{"formula": "amorphous InGaZnO4", "case": "O atom (bonded to 1 In and 2 Ga; 3.03 Å from the defect) at an O vacancy holding one H (charge -1; as H on metal; the missing O was bonded to 3 In and 1 Ga; nearest metals In at 1.6 Å, In at 1.8 Å, In at 2.2 Å, Zn at 3.5 Å and Ga at 3.6 Å)", "xc": "r2SCAN meta-GGA", "remark": "not checked against measurements; a learned potential made the glass; metals trap two of the electrons, and in HSE06 such forms are almost never as stable as charge +1; without the cell's charged background, about 0.2 eV higher per unit of positive charge; with the core hole its sign may differ", "initial-state O 1s binding-energy shift (relative to its element's mean in the defect-free film) [eV]": 0.20, "initial-state O 1s binding-energy shift (relative to the same atom without the defect) [eV]": 0.11}